Compound	Case	Functional	Remark	Isotropic component of the ⁶⁹Ga hyperfine coupling tensor [MHz]	Principal hyperfine parameter A$_{ii}$(⁶⁹Ga), smallest by absolute value [MHz]	Intermediate-magnitude principal component of the gallium-69 hyperfine interaction [MHz]	⁶⁹Ga hyperfine principal value (largest in magnitude) [MHz]
amorphous Ga2O3	Ga atom (neighbours O at 1.89, 1.92 and 2.01 Å; nearest metal Ga at 2.89 Å; 1.85 Å from the defect) with the most spin in its sphere at an O vacancy (charge +1; the missing O was bonded to 2 Ga; nearest metals Ga at 1.9 Å, Ga at 2.9 Å, Ga at 3.1 Å, Ga at 3.4 Å and Ga at 3.5 Å)	HSE06 on r2SCAN geometries	not checked against measurements; a learned potential made the glass; this method's Ga and In couplings were 30 to 70% too small in two measured radicals; the isotropic part lacks core polarization; this form is never the stable one in HSE06	4869	4784	4788	5034
amorphous In-Ga-Zn oxide (In:Ga:Zn = 1:2:1)	Ga atom (neighbours O at 1.82, 1.83 and 1.84 Å; nearest metal Zn at 2.79 Å; 1.87 Å from the defect) with the most spin in its sphere at an O vacancy (charge +1; the missing O was bonded to 1 In, 2 Ga and 1 Zn; nearest metals Ga at 1.9 Å, Zn at 2.0 Å, In at 2.3 Å, Ga at 2.5 Å and Ga at 3.1 Å)	HSE06 on r2SCAN geometries	not checked against measurements; a learned potential made the glass; this method's Ga and In couplings were 30 to 70% too small in two measured radicals; the isotropic part lacks core polarization; this form is never the stable one in HSE06	757	709	710	852
amorphous Ga-Zn oxide (Ga:Zn = 5:1)	Ga atom (neighbours O at 1.88, 1.92, 2.00, 2.01 and 2.02 Å; nearest metal Ga at 2.85 Å; 4.24 Å from the defect) at an O vacancy (charge +1; the missing O was bonded to 3 Ga; nearest metals Ga at 1.6 Å, Ga at 2.7 Å, Ga at 2.8 Å, Ga at 3.1 Å and Ga at 3.4 Å)	HSE06 on r2SCAN geometries	not checked against measurements; a learned potential made the glass; this method's Ga and In couplings were 30 to 70% too small in two measured radicals; the isotropic part lacks core polarization; this form is never the stable one in HSE06	71.0	68.5	68.6	76.0
amorphous GaZnO_x (Ga/Zn = 1/2)	Ga atom (neighbours O at 1.82, 1.86 and 1.99 Å; nearest metal Zn at 3.02 Å; 1.7 Å from the defect) with the most spin in its sphere at an O vacancy (charge +1; the missing O was bonded to 1 Ga and 2 Zn; nearest metals Ga at 1.7 Å, Zn at 2.0 Å, Zn at 2.3 Å, Ga at 3.2 Å and Ga at 3.5 Å)	r2SCAN	not checked against measurements; a learned potential made the glass; this method's Ga and In couplings were 30 to 70% too small in two measured radicals; the isotropic part lacks core polarization; this form is never the stable one in HSE06	1794	1733	1736	1913
amorphous InGaZnO$_4$ (a-InGaZnO$_4$)	Ga atom (neighbours O at 1.85, 1.87 and 1.92 Å; nearest metal Zn at 3.12 Å; 1.91 Å from the defect) with the most spin in its sphere at an O vacancy holding one H (charge 0; as H on metal; the missing O was bonded to 2 Ga and 1 Zn; nearest metals Zn at 1.8 Å, Ga at 1.9 Å, Ga at 1.9 Å, Zn at 3.2 Å and In at 3.3 Å)	LAK on r2SCAN geometries	not checked against measurements; a learned potential made the glass; it may ionize in a larger cell; the isotropic part lacks core polarization; this form is never the stable one in HSE06	3405	3324	3325	3568
amorphous InGaO_x (In/Ga = 1/5)	Ga atom (neighbours O at 1.81, 1.85, 1.90 and 2.00 Å; nearest metal Ga at 2.98 Å; 2.03 Å from the defect) at an O vacancy (charge +1; the missing O was bonded to 1 In and 2 Ga; nearest metals Ga at 1.8 Å, Ga at 2.0 Å, In at 2.1 Å, Ga at 3.6 Å and Ga at 3.6 Å)	HSE06 on r2SCAN geometries	not checked against measurements; a learned potential made the glass; this method's Ga and In couplings were 30 to 70% too small in two measured radicals; the isotropic part lacks core polarization; this form is never the stable one in HSE06	52.6	44.9	46.2	66.9
amorphous 1:4:1 indium-gallium-zinc oxide	Ga atom (neighbours O at 1.85, 1.91, 1.92 and 2.03 Å; H at 1.87 Å; nearest metal Ga at 2.86 Å; 1.87 Å from the defect) at an O vacancy holding two H (charge +1; as H2; the missing O was bonded to 1 In and 2 Ga; nearest metals Ga at 2.1 Å, In at 2.5 Å, Ga at 2.6 Å, Ga at 2.9 Å and Ga at 3.4 Å)	LAK on r2SCAN geometries	not checked against measurements; a learned potential made the glass; the isotropic part lacks core polarization; this form is never the stable one in HSE06	549	505	509	633
amorphous GaZnO_x (Ga/Zn = 2/1)	Ga atom (neighbours O at 1.80, 1.82, 1.87 and 1.91 Å; nearest metal Ga at 3.20 Å; 4.25 Å from the defect) at an O vacancy (charge +1; the missing O was bonded to 2 Ga and 1 Zn; nearest metals Zn at 1.9 Å, Ga at 1.9 Å, Ga at 2.5 Å, Ga at 3.1 Å and Ga at 3.2 Å)	r2SCAN	not checked against measurements; a learned potential made the glass; this method's Ga and In couplings were 30 to 70% too small in two measured radicals; the isotropic part lacks core polarization; this form is never the stable one in HSE06	61.0	57.5	57.8	67.8
amorphous 1:3:2 indium-gallium-zinc oxide	Ga atom (neighbours O at 1.83, 1.85, 1.85 and 1.88 Å; nearest metal Ga at 2.81 Å; 2.61 Å from the defect) at interstitial H (charge 0; as H on metal; nearest metals Zn at 1.8 Å, Ga at 2.4 Å, Ga at 2.6 Å, Ga at 3.1 Å and Ga at 3.3 Å)	HSE06 on r2SCAN geometries	a learned potential made the glass; this method's Ga and In couplings were 30 to 70% too small in two measured radicals; the isotropic part lacks core polarization; this form is never the stable one in HSE06	-23.7	-22.7	-23.8	-24.6
amorphous GaZnO_x (Ga/Zn = 1/1)	Ga atom (neighbours O at 1.86, 1.90 and 1.92 Å; nearest metal Zn at 2.92 Å; 1.91 Å from the defect) with the most spin in its sphere at an O vacancy (charge +1; the missing O was bonded to 1 Ga and 3 Zn; nearest metals Ga at 1.9 Å, Zn at 2.5 Å, Zn at 2.6 Å, Zn at 2.7 Å and Ga at 3.6 Å)	HSE06 on r2SCAN geometries	not checked against measurements; a learned potential made the glass; this method's Ga and In couplings were 30 to 70% too small in two measured radicals; the isotropic part lacks core polarization; this form is never the stable one in HSE06	3303	3225	3226	3458